Simulation summary

Compound & System & Theory & Remark & ¹¹⁵In nuclear quadrupole coupling constant (C_Q) [MHz] & Electric field gradient asymmetry parameter \\
\hline
amorphous InGaZnO4 & In atom (bonded to 5 O; to 6 O without the defect; 2.87 Å from the defect) at an O vacancy (charge +2; the missing O was bonded to 3 In and 1 Ga; nearest metals In at 2.2 Å, Ga at 2.2 Å, In at 2.4 Å, In at 2.9 Å and Zn at 3.5 Å) & r2SCAN & such values missed their lab check, which had only other elements; a learned potential made the glass & 214 & 0.52 \\